Calculated properties

crystal & space group & case & method & remark & result \\
\hline
monoclinic HfO2 & P21/c & Lu on Hf's site next to Nb on Hf's site, charge +1, spin 1/2, about C1 symmetry, nucleus: Nb with 7 O at 1.89 to 2.25 Å, part of the defect, 3.7 Å from the atom with the most spin & PBEsol on HSE06 geometries & not checked against measurements; the sign means little, as η is near 1 & ⁹³Nb quadrupolar coupling constant (C$_{Q}$) -66.0 MHz \\
reaction HfHCpN* → HfH(Cp)* + N* on Hf/N-terminated HfN(100) & - & - & r²SCAN+rVV10//rev-vdW-DF2 & this method puts whole depositions too far uphill & energy change of the surface reaction, each species adsorbed on its own 2.46 eV \\
tetragonal Al$_{3}$Hf & No. 139 & hop of a host Hf atom into an adjacent Hf vacancy, 3.92 Å jump with fractional vector 0, -1, 0, D022 structure & PBEsol + a wind-force scattering model & the same calculation in r2SCAN missed its lab check; may depend on the cell's size; another atom leaves its site on the way; its sign is often wrong in transition metals & K (= Z*$_{w}$·ρ, j ∥ jump direction, negative along the electron flow) -371 uOhm cm \\
interstitial O in non-crystalline InGaZnO$_{4}$ & - & at a site where it rests at charge 0 as a peroxide ion, with O bonded to Ga at 2.04 Å, Zn at 2.16 Å, In at 2.27 Å, and O bonded to Ga at 2.06 Å, Ga at 2.15 Å, In at 2.42 Å & HSE06 (relaxed in HSE06) & a learned potential made the glass; not checked against measurements, and a related check on crystals missed; one site in one model; includes a lasting rearrangement of the glass; a lower form of another sort isn't counted & effective electron correlation energy (U) -0.93 eV \\
Cl diffusion along the Σ5 (310)[001] symmetric tilt grain boundary in fcc Rh & - & - & RPBE & the same calculation in r2SCAN missed its lab check & energy of substitutional Cl above the most favourable Cl configuration there 0.00 eV; energy of substitutional Cl paired with an Rh-site vacancy, relative to the lowest-energy Cl state there 0.38 eV; relative energy of the Cl interstitial or interstitialcy, referenced to the most stable Cl state there 0.39 eV \\
In$_{2}$O$_{3}$ in the amorphous phase & - & In atom (with a share of the trapped electrons; neighbours O at 2.04, 2.07, 2.09 and 2.12 Å; nearest metal In at 3.14 Å; 5.09 Å from the defect) at interstitial H (charge -1; as a hydroxyl; nearest metals In at 2.5 Å, In at 2.7 Å, In at 2.9 Å, In at 2.9 Å and In at 3.1 Å) & LAK ΔSCF on r²SCAN geometries & not checked against measurements; a learned potential made the glass; the structure isn't a minimum in HSE06; it may ionize in a larger cell; metals trap two of the electrons, and in HSE06 such forms are almost never as stable as charge +1; without the cell's charged background, about 0.2 eV higher per unit of positive charge & In 3d XPS binding energy shift vs. the mean over In atoms in the defect-free film -0.58 eV \\
Ta$_{3}$N$_{5}$ glass & - & reaction Ta-N + NH3 → Ta-NH2 + H-N of one molecule with one Ta-N bond, mean over 3 typical bonds & PBE0-D3(BJ) on r²SCAN+rVV10 geometries & the same calculation in r2SCAN+rVV10 missed its lab check on reaction energies; a learned potential made the glass; the search is unsure in glasses with a metal; at some sites the attacked bond doesn't fully break; at some sites the search may have missed a lower form & Δ$_{r}$E relative to the infinitely separated molecule and glass, negative if exoergic 1.18 eV \\
Al vacancy near the interface of Si$_{3}$N$_{4}$ on polar Al$_{0.25}$Ga$_{0.75}$N surfaces & - & 5.8 Å into the Al0.25Ga0.75N from interface 1, the metal face, (0001), of Al0.25Ga0.75N against Si3N4, at a site bonded to 4 N & HSE & one site in one model; the defect moves or rebonds away from this site; this method missed its lab check & vertical CTL from q = +4 to q = +3 with respect to the Al$_{0.25}$Ga$_{0.75}$N VBM 0.82 eV; Franck-Condon shift in the final state of the +4 → +3 charge transition 0.72 eV; configuration-coordinate difference ΔQ between the +4 and +3 charge states 1.6 amu^½ Å \\
hexagonal tantalum nitride (TaN) & No. 189 & vacancy-mediated migration of Ga, on Ta's site, paired with a vacancy of Ta & r²SCAN & not checked against measurements; activation energies built on it missed their lab check & barrier to migration parallel to the (001) plane 4.44 eV; upper bound on the migration barrier for three-dimensional diffusion 5.42 eV; highest transition-state energy among the impurity hops, referenced to the ground-state impurity–vacancy complex 3.96 eV \\
trigonal tantalum hemicarbide (Ta$_{2}$C) & No. 164 & O interstitial defect, under 1 bar each of H2O and H2, if no compound forms & r²SCAN & not checked against measurements & common logarithm of the equilibrium O-to-host atom ratio in solid solution at 100 °C -3.2; common logarithm of the equilibrium O-to-host atom ratio in solid solution at 400 °C -2.9; common logarithm of the equilibrium O-to-host atom ratio in solid solution at 800 °C -2.5 \\
decomposition of adsorbed CH$_{2}$CHCH to adsorbed C$_{2}$H$_{2}$ and adsorbed CH$_{2}$ on Co/Si-terminated CoSi$_{2}$(110) & - & - & rev-vdW-DF2 & - & C–C separation in the transition state of the bond undergoing scission 2.10 Å; modulus of the imaginary harmonic frequency of the transition structure on a rigid slab 247 1/cm; transition-state net Bader charge of the adsorbate -2.11 e; ΔE$_{ZPE}$‡ for the forward reaction -0.09 eV \\
orthorhombic dimolybdenum carbide (Mo$_{2}$C) & No. 60 & vacancy-mediated migration of Re, on Mo's site, paired with a vacancy of Mo, axes a < c < b, rich limits set by the pure elements or spontaneous vacancies, ignoring other compounds & RPBE on r²SCAN geometries & the same calculation in r2SCAN missed its lab check; diffusion in real samples may be far faster & activation energy for diffusion including vacancy formation in the molybdenum-rich limit 4.96 eV; activation energy for diffusion including vacancy formation in the carbon-rich limit 4.68 eV \\
an NbOI2-type monolayer of NbOBr2 & - & at +2% strain along the metal-oxygen chain axis with the other axis held, in a form with no polar shift, on the polar form's lattice & r²SCAN & not checked against measurements & E$_{tot}$ − E$_{tot}$(polar) 187.39 meV per 8-atom cell \\
amorphous In-Zn oxide (In:Zn = 2:1) & - & Zn atom (bonded to 4 O; 2.62 Å from the defect) at an O vacancy with one H 3.3 Å away (charge -1; as H on metal; the missing O was bonded to 3 In and 1 Zn; the metals nearest to the vacant site are In at 1.8 Å, In at 1.9 Å, In at 2.0 Å, In at 3.4 Å and In at 3.5 Å) & r²SCAN & not checked against measurements; a learned potential made the glass; metals trap two of the electrons, and in HSE06 such forms are almost never as stable as charge +1; without the cell's charged background, about 0.2 eV higher per unit of positive charge; with the core hole its sign may differ & Zn 1s XPS binding energy shift (initial-state approximation) referenced to the mean of all Zn sites in the defect-free film -0.07 eV; ΔE$_{B}$(Zn 1s, initial state) with respect to the same site in the defect-free cell 0.14 eV \\
3-atom W cluster on bare hexagonal La$_{2}$O$_{3}$(0001) & - & unreacted with the surface & GGA-PBEsol & the same calculation in r2SCAN+rVV10 missed its lab check & energy change on going from the flat-lying to the heaped or upright form 1.78 eV \\
the aqueous oxidation of the Ge-H bond of GeH2(SiH3)-H (a cluster model of SiGe) by H2SO5 & - & 3 further explicit waters, etchant at 1 mol/L, its parts already together, one-step oxidation & r²SCAN-D4/SMD//B3LYP-D4 & this method missed its lab check & ΔG of the reactant complex vs. separated reactants (25 °C) 30.9 kJ mol⁻¹; ΔG‡ relative to separated reactants for Ge-O bond formation, H-O bond formation, Ge-H bond breaking, O-O bond breaking and H transfer, 25 °C 73.7 kJ mol⁻¹; Gibbs energy ΔG of the post-reactive complex relative to the reactants at infinite separation (25 °C) -355.5 kJ mol⁻¹ \\